First-principles data

| Formula | Space group | Method | Result |
|---|---|---|---|
| Pd3Ni3S8 | #166 | DFT (r2SCAN) | nickel site moment 0.29 μB |
| PdCdRbBr6 | #5 | r2SCAN+rVV10 | net spin moment 0.00 μ_B/atom |
| YbCaPBr | #160 | r2SCAN+rVV10 | spectral reflectance R(λ) at 450 nm 25 %; spectral reflectance R(λ) at 550 nm 21 %; spectral reflectance R(λ) at 633 nm 18 %; spectral reflectance R(λ) at 650 nm 17 % |
| MnCo2O6 | #2 | r2SCAN+U+rVV10 | mean Bader atomic volume of cobalt 6.7 Å^3; mean Bader atomic volume of manganese 6.7 Å^3; mean Bader atomic volume of oxygen 11.8 Å^3 |
| InCs2I5 | #107 | r2SCAN + SOC | spin-orbit-induced spin splitting in the valence band 110 meV; linear-in-k valence-band spin-splitting parameter 0.58 eV Å; conduction-electron spin splitting 0.00 meV; conduction-band spin-splitting coefficient α 0.09 eV Å |
| SrAgScTe2Se | Cmcm | r2SCAN+rVV10 | number of electrons in occupied 4d states per Ag atom 9.8; DOS-weighted average of E − E_VBM over occupied Ag 4d states -4.53 eV; number of electrons in occupied 3d states per Sc atom 1.7; DOS-weighted average of E − E_VBM over occupied Sc 3d states -2.52 eV; number of electrons in occupied 5s states per Te atom 1.8; DOS-weighted average of E − E_VBM over occupied Te 5s states -11.04 eV |
| PuLi2Rb3Br9 | #164 | r2SCAN+rVV10 | E_above_hull 25 meV per atom; atomisation energy per atom 3.32 eV/atom; ρ_calc 4.26 g cm⁻³; energy of formation including the spin-orbit interaction -1.810 eV/atom |
| Al2CuRu | #123 | DFT (r2SCAN) | unscreened free-electron (Drude) plasma energy 5.71 eV; smallest principal value of unscreened ħω_p 5.02 eV; lowest volume plasmon energy Ep 20.12 eV; localised surface plasmon Q factor (−ε1/ε2) for 633 nm light 0.24; solar absorptance of an opaque sample 44 %; luminous transmittance of a 10 nm thick film 33 % |